## surface reaction CO(ad) → C(ad) + O(ad) on Mo(110) with coadsorbed chlorine at 8.9 atoms/nm², 1.12 nm² cell
optB88-vdW//rev-vdW-DF2 results
remark: the same calculation in rev-vdW-DF2 missed its lab check on clean surfaces' barriers; the surface itself rearranges; the layer rearranges into a higher form than its reference, and a lower one may exist; the barrier may be too high, as the path starts above the reactants' lowest state
reverse activation barrier from the separately adsorbed products: 2.87 eV